Relaxed structures from a DFT study of RuF5 adsorbed on Ru(0001) precovered with 11.8 F per nm²

They can include metastable forms and reference structures, such as a clean host or a free molecule. Learned potentials proposed many of the starting structures, and made any amorphous part.

A slab (F17Ru65), relaxed in rev-vdW-DF2 with the first 32 atoms held:
82
Lattice="10.8425 0 0 -5.4212 9.3898 0 0 0 25" pbc="T T F"
Ru 0 1.565 6
Ru 2.711 1.565 6
Ru 5.421 1.565 6
Ru 8.132 1.565 6
Ru -1.355 3.912 6
Ru 1.355 3.912 6
Ru 4.066 3.912 6
Ru 6.777 3.912 6
Ru -2.711 6.26 6
Ru 0 6.26 6
Ru 2.711 6.26 6
Ru 5.421 6.26 6
Ru -4.066 8.607 6
Ru -1.355 8.607 6
Ru 1.355 8.607 6
Ru 4.066 8.607 6
Ru 1.355 0.783 8.138
Ru 4.066 0.783 8.138
Ru 6.777 0.783 8.138
Ru 9.487 0.783 8.138
Ru 0 3.13 8.138
Ru 2.711 3.13 8.138
Ru 5.421 3.13 8.138
Ru 8.132 3.13 8.138
Ru -1.355 5.477 8.138
Ru 1.355 5.477 8.138
Ru 4.066 5.477 8.138
Ru 6.777 5.477 8.138
Ru -2.711 7.825 8.138
Ru 0 7.825 8.138
Ru 2.711 7.825 8.138
Ru 5.421 7.825 8.138
Ru 2.694 1.579 10.242
Ru -0.009 1.57 10.264
Ru 5.418 1.582 10.278
Ru 8.115 1.552 10.259
Ru -1.359 3.936 10.255
Ru 1.345 3.921 10.302
Ru 4.05 3.923 10.293
Ru 6.751 3.923 10.27
Ru -2.724 6.262 10.278
Ru -0.019 6.273 10.296
Ru 2.694 6.269 10.264
Ru 5.411 6.263 10.258
Ru -4.095 8.619 10.278
Ru -1.372 8.613 10.267
Ru 1.331 8.62 10.293
Ru 4.053 8.613 10.302
Ru 8.134 3.124 12.247
Ru 4.04 0.809 12.296
Ru -2.762 7.846 12.307
Ru 6.704 0.81 12.391
Ru 1.376 0.872 12.36
Ru 9.463 0.91 12.359
Ru -0.126 3.107 12.351
Ru 2.674 3.066 12.373
Ru 5.346 3.121 12.369
Ru -1.414 5.526 12.384
Ru 4.087 5.548 12.356
Ru 6.758 5.545 12.363
Ru 1.355 5.581 12.366
Ru 5.371 7.745 12.374
Ru 2.613 7.777 12.363
Ru -0.096 7.879 12.384
F 0.589 4.345 13.845
F 3.299 9.056 13.841
F -5.001 9.154 13.842
F 3.17 4.434 13.867
F -0.96 2.125 13.993
F 1.812 2.067 13.995
F -0.696 6.69 13.966
F 1.91 6.723 14.004
F 4.537 6.752 14
F 0.658 8.976 13.965
F 3.96 0.83 14.177
F -2.851 7.942 14.184
F 7.257 1.802 14.299
F -1.988 4.521 14.294
F 5.13 3.135 14.428
Ru 6.981 3.794 14.351
F 6.678 5.733 14.423
F 7.207 3.661 16.192

A slab (F17Ru65, net moment 1 μB), relaxed in rev-vdW-DF2 with the first 32 atoms held:
82
Lattice="10.8425 0 0 -5.4212 9.3898 0 0 0 25" pbc="T T F"
Ru 0 1.565 6
Ru 2.711 1.565 6
Ru 5.421 1.565 6
Ru 8.132 1.565 6
Ru -1.355 3.912 6
Ru 1.355 3.912 6
Ru 4.066 3.912 6
Ru 6.777 3.912 6
Ru -2.711 6.26 6
Ru 0 6.26 6
Ru 2.711 6.26 6
Ru 5.421 6.26 6
Ru -4.066 8.607 6
Ru -1.355 8.607 6
Ru 1.355 8.607 6
Ru 4.066 8.607 6
Ru 1.355 0.783 8.138
Ru 4.066 0.783 8.138
Ru 6.777 0.783 8.138
Ru 9.487 0.783 8.138
Ru 0 3.13 8.138
Ru 2.711 3.13 8.138
Ru 5.421 3.13 8.138
Ru 8.132 3.13 8.138
Ru -1.355 5.477 8.138
Ru 1.355 5.477 8.138
Ru 4.066 5.477 8.138
Ru 6.777 5.477 8.138
Ru -2.711 7.825 8.138
Ru 0 7.825 8.138
Ru 2.711 7.825 8.138
Ru 5.421 7.825 8.138
Ru 4.076 3.91 10.248
Ru -0.002 6.242 10.241
Ru 0.001 1.572 10.281
Ru 2.723 1.571 10.267
Ru 5.432 1.562 10.276
Ru 8.149 1.56 10.253
Ru -1.343 3.908 10.284
Ru 1.363 3.896 10.28
Ru 6.806 3.92 10.331
Ru -2.715 6.258 10.271
Ru 2.716 6.266 10.25
Ru 5.434 6.257 10.253
Ru -4.075 8.597 10.261
Ru -1.336 8.601 10.264
Ru 1.356 8.611 10.275
Ru 4.065 8.61 10.274
Ru 1.388 0.769 12.297
Ru 4.092 0.752 12.303
Ru 8.264 3.001 12.34
Ru 5.305 3.099 12.33
Ru 1.379 5.516 12.28
Ru 4.048 5.499 12.287
Ru 2.682 7.824 12.31
Ru -2.686 7.869 12.287
Ru 6.758 0.838 12.384
Ru 9.498 0.802 12.377
Ru 0.05 3.142 12.394
Ru 2.803 3.1 12.407
Ru -1.329 5.466 12.383
Ru 6.731 5.62 12.436
Ru -0.063 7.76 12.372
Ru 5.445 7.799 12.39
F 6.759 3.725 13.69
F 1.476 3.083 13.93
F 4.625 8.936 13.906
F 9.224 2.062 14.002
F 4.128 2.99 14.016
F -0.627 4.338 13.96
F -2.604 5.581 13.954
F 6.04 6.761 14.034
F 1.51 5.571 14.15
F 1.419 0.693 14.176
F 3.986 5.508 14.167
F -2.668 8.009 14.157
F 4.357 0.541 14.36
F 6.947 1.3 14.423
F -0.301 7.236 14.373
F 2.394 7.982 14.396
Ru 0.662 8.937 14.488
F 0.524 8.978 16.347

A slab (F17Ru65, net moment 2.8 μB), relaxed in rev-vdW-DF2 with the first 32 atoms held:
82
Lattice="10.8425 0 0 -5.4212 9.3898 0 0 0 25" pbc="T T F"
Ru 0 1.565 6
Ru 2.711 1.565 6
Ru 5.421 1.565 6
Ru 8.132 1.565 6
Ru -1.355 3.912 6
Ru 1.355 3.912 6
Ru 4.066 3.912 6
Ru 6.777 3.912 6
Ru -2.711 6.26 6
Ru 0 6.26 6
Ru 2.711 6.26 6
Ru 5.421 6.26 6
Ru -4.066 8.607 6
Ru -1.355 8.607 6
Ru 1.355 8.607 6
Ru 4.066 8.607 6
Ru 1.355 0.783 8.138
Ru 4.066 0.783 8.138
Ru 6.777 0.783 8.138
Ru 9.487 0.783 8.138
Ru 0 3.13 8.138
Ru 2.711 3.13 8.138
Ru 5.421 3.13 8.138
Ru 8.132 3.13 8.138
Ru -1.355 5.477 8.138
Ru 1.355 5.477 8.138
Ru 4.066 5.477 8.138
Ru 6.777 5.477 8.138
Ru -2.711 7.825 8.138
Ru 0 7.825 8.138
Ru 2.711 7.825 8.138
Ru 5.421 7.825 8.138
Ru 0.007 1.569 10.269
Ru 2.705 1.568 10.268
Ru 5.427 1.568 10.265
Ru 8.128 1.568 10.268
Ru -1.348 3.909 10.301
Ru 1.356 3.903 10.27
Ru 4.072 3.909 10.309
Ru 6.778 3.905 10.266
Ru -2.704 6.263 10.268
Ru -0.007 6.264 10.271
Ru 2.719 6.263 10.271
Ru 5.415 6.262 10.27
Ru -4.062 8.604 10.3
Ru -1.355 8.6 10.266
Ru 1.363 8.603 10.307
Ru 4.066 8.599 10.269
Ru 1.351 0.801 12.32
Ru 4.064 0.783 12.315
Ru 6.767 0.821 12.324
Ru 9.489 0.782 12.317
Ru 2.672 3.119 12.323
Ru 8.112 3.126 12.322
Ru -1.36 5.496 12.318
Ru 1.35 5.479 12.315
Ru 4.054 5.515 12.329
Ru 6.779 5.477 12.316
Ru -0.037 7.813 12.32
Ru 5.401 7.82 12.323
Ru 0.074 3.092 12.36
Ru 5.516 3.073 12.358
Ru -2.638 7.786 12.358
Ru 2.797 7.769 12.363
F -1.293 3.869 13.844
F 4.151 3.863 13.794
F -4.009 8.561 13.841
F 1.423 8.587 13.802
F 1.361 2.349 13.942
F -1.367 7.069 13.942
F 6.761 2.345 13.955
F 4.054 7.037 13.954
F 4.067 0.787 14.215
F 9.488 0.778 14.216
F 6.776 5.473 14.216
F 1.272 5.492 14.334
F 3.177 4.892 16.145
F 2.067 7.266 16.211
F 0.805 3.779 16.362
Ru 1.444 5.523 16.397
F -0.302 6.153 16.424
F 1.598 5.547 18.212
